DFT results

Formula	Symmetry	System	Theory	Remark	Result
MgHf2Ni2	#127	(100) slab, 14.4 Å slab	rMS-RPBEl	-	DOS within ~0.2 eV of EF 0.754 states/eV per atom
Mg6In2N	#225	-	HSEsol	-	DOS within ~0.2 eV of EF 0.396 states/eV per atom
Ca3RhCu	Pmmn	(001) surface, 19.4 Å film	rVV10	doubtful	DOS within ~0.2 eV of EF 0.498 states/eV per atom
Fe3Ga2	#166	(11-20) slab, 8.1 Å slab	vdW-DF-cx	-	DOS within ~0.2 eV of EF 0.860 states/eV per atom; near-EF spin polarization -44.22 %; largest local spin magnetic moment μ_spin 2.484 μB
Hf2Ta2C3	R3m	(11-20) surface, 4.8 Å film	PBEsol	-	DOS within ~0.2 eV of EF 0.732 states/eV per atom
Ta2W	-	(110) surface slab, approx. thickness: 9 Å, orientation: {611} (parent cubic basis)	HSE06	-	DOS within ~0.2 eV of EF 0.690 states/eV per atom
WMo3ReS10	#8	atomically thin sheet, thickness of 2 layers	r²SCAN+D3(BJ)	-	DOS within ~0.2 eV of EF 0.304 states/eV per atom
SrMgPd	-	(100) surface slab, approximately 8 Å thick	HSE06	-	DOS within ~0.2 eV of EF 0.353 states/eV per atom
ZnSnBi2	#122	(110) slab, 6.9 Å slab	r2SCAN	-	DOS within ~0.2 eV of EF 0.154 states/eV per atom
Ti7Rh	Immm	(100) surface, 6.1 Å film	vdW-DF3-opt2	-	DOS within ~0.2 eV of EF 1.725 states/eV per atom
CoPd2Ni4	#160	(11-20) slab, 6.4 Å slab	r2SCAN	-	DOS within ~0.2 eV of EF 0.832 states/eV per atom; near-EF spin polarization -57.81 %; largest local spin magnetic moment μ_spin 2.163 μB
TiMo2Al2	-	(100) surface slab, ~10 Å thick, indexed on the ordered crystal's axes, outermost Al replaced by Pt	r2SCAN	-	DOS within ~0.2 eV of EF 0.865 states/eV per atom
WNiSi	-	(001) surface slab, ~10 Å thick, indexed on the ordered crystal's axes, outermost W replaced by Co	r2SCAN	-	DOS within ~0.2 eV of EF 0.536 states/eV per atom; near-EF spin polarization -10.82 %; largest local spin magnetic moment μ_spin 1.687 μB
Zr3Fe	#123	-	PBEsol	-	DOS within ~0.2 eV of EF 1.104 states/eV per atom; mean Fermi velocity ⟨vF⟩ 3.153 10⁵ m/s; near-EF spin polarization 2.46 %; Voigt–Reuss–Hill shear modulus 40.58 GPa; E_Hill 108.8 GPa; elastic stiffness c11 195.3 GPa
Ti5Rh4Pt	#123	(110) slab, 8.2 Å slab	HISS	-	DOS within ~0.2 eV of EF 0.609 states/eV per atom
La3CoAl3Si2	#189	-	SCAN+rVV10	-	DOS within ~0.2 eV of EF 0.351 states/eV per atom